Computed values

Q: What does HSE06 ΔSCF on r²SCAN geometries give for the nearest metal to an H on metal at an O vacancy holding one H (charge +1) in amorphous In-Ga-Zn oxide (In:Ga:Zn = 2:3:1) (remark: not checked against measurements; a learned potential made the glass; some sites include a lasting rearrangement of the glass)?
A: The scatter (1σ) of the core-level Ga 2p binding-energy shift (over 20 sites where that is Ga) is 0.30 eV.